Calculated properties

Oᵢ-Hf_Al in alpha-Al₂O₃ in R3̄c (charge 0, spin 1/2, about C1 symmetry, nucleus: Al with 7 O at 1.88 to 2.12 Å, 1.98 Å from the atom with the most spin) was studied in PBEsol on HSE06 geometries (remark: this charge is never the stable one), where its net spin on the atom (in its Voronoi cell) equals -0.003 electrons.
Within r2SCAN meta-GGA, vanadium (V, which isn't a vacancy) on Si's site next to interstitial H in 4H-SiC in P63mc (on the quasi-cubic site of Si, net spin 1 μB at charge -1 and 2 μB at charge -2) (remark: such barriers missed their lab check, and real ones can be far lower) is found to have a classical capture barrier from the configuration-coordinate curves (electron capture at charge -1) of 0.00 eV and a Marcus capture barrier (electron capture at charge -1) of 0.00 eV.
Within DFT (PBEsol), lanthanum at the coincidence-lattice interface between the (001) faces of Mo and TiN (1 solute per 0.79 nm², 8:9 surface unit cell match, twist angle 45°, TiN strain -0.7% and -0.7%) (remark: the same calculation in r2SCAN missed its lab check; an idealized interface, with no sites tried inside the TiN) is found to have a Rice-Wang change in the work of separation per solute atom (negative if embrittling) (solute on the Mo fracture surface) of -2.13 eV.
Within HSE06 on r²SCAN geometries, an O atom (bonded to 3 In and 1 Ga; 3.56 Å from the defect) at an O vacancy holding one H (charge +1; as H on metal; the missing O was bonded to 3 In and 1 Ga; nearest metals Ga at 1.8 Å, In at 2.2 Å, In at 2.3 Å, In at 2.8 Å and Ga at 3.4 Å) in amorphous In-Ga-O with In:Ga = 3:1 (remark: such values missed their lab check; a learned potential made the glass) is found to have a quadrupole coupling C_Q of ¹⁷O of 2.65 MHz.
The reaction Mg(C5H5)2(g) → MgC5H5* + C5H5* (dissociative adsorption; MgC5H5 goes to the N atom and C5H5 to the Al atom) at two top atoms that face each other across a trough (bare Al and bare N) on clean AlN(11-20) (1.07 nm² cell) was studied in HSE06-D3(BJ)//r²SCAN+rVV10 (remark: not checked against measurements; crowded by its periodic images), where its adsorption energy before reaction (negative if bound) equals -2.33 eV.
An O atom (of a hydroxyl; neighbours Ga at 2.06 Å (which has 5 O), Zn at 2.14 Å (5 O), In at 2.17 Å (6 O); H at 0.964 Å; 0.96 Å from the defect) at interstitial H (charge +1; as a hydroxyl; nearest metals Ga at 2.3 Å, In at 2.5 Å, Ga at 2.5 Å, Zn at 2.6 Å and Ga at 2.7 Å) in amorphous InGaZnO₄ quenched at 270 K/ps was studied in r²SCAN with a full core hole (remark: such values missed their lab check; a learned potential made the glass), where its shift of the onset of the O K-edge absorption (relative to the same atom without the defect) equals 1.87 eV and its shift of the centroid of the O K-edge absorption (relative to the same atom without the defect) equals 1.19 eV.
Within HSE06 hybrid DFT, F on O's site next to Hf on Si's site in α-quartz SiO2 in P3221 (charge 0, spin 1/2, about C1 symmetry, nucleus: O with 2 Si at 1.62 Å, 1.62 Å from the atom with the most spin, the higher in isotropic coupling's size of 2 such) (remark: this charge is never the stable one) is found to have a net p spin on the atom (in its PAW sphere) of 0.077 electrons.
a Ga vacancy near the interface of SiO2 on GaN(1-100) (4.3 Å into the GaN from interface 2, at a site bonded to 4 N, Fermi level at the VBM of GaN, against α-Ga) was studied in HISS (remark: one site in one model; the defect moves or rebonds away from this site; a hybrid's energy for a metal is a doubtful reference; not checked against measurements), where its formation energy (charge +1) equals 7.31 eV.
Within HSE06 on r²SCAN+rVV10 geometries, yttrium-doped ZrO₂ in the polar Pca2_1 phase, Y on 12.5% of cation sites with compensating V_O on 3.12% of O sites (in-plane lattice fixed to the polar phase's (001) plane at 0% biaxial strain, most stable orientation of this phase, one Zr₂₈Y₄O₆₂ special quasirandom structure) (remark: not checked against measurements; a more distorted form of the stress-free polar phase is lower) is found to have an energy relative to the polar Pca21 film of 0.0 meV per formula unit.
Fe_La in hexagonal La₂O₃ in P3̄m1 (chemical potentials referenced to the elemental phases) was studied in HSE06 hybrid DFT (remark: a hybrid suits this metal reservoir poorly; not checked against measurements), where its formation energy with Fermi level at valence band top (charge -2) equals 12.54 eV and its formation energy with Fermi level at valence band top (charge -3) equals 17.68 eV.
Within HSE06 hybrid DFT, Ag on Zr's site in monoclinic ZrO2 in P21/c (net spin 1 μB at charge +2 and 0 μB at charge +1, in a metastable form at charge +1) (remark: the same atoms are lower as another defect; the host itself traps this carrier about as well) is found to have a transition level above valence band (+2/+1) of 0.35 eV and a transition level below conduction band (+2/+1) of 4.94 eV.
Within r2SCAN meta-GGA, Feᵢ in RuSi in Pm3̄m (remark: not checked against measurements) is found to have a solution energy (against bulk Fe) of 6.36 eV.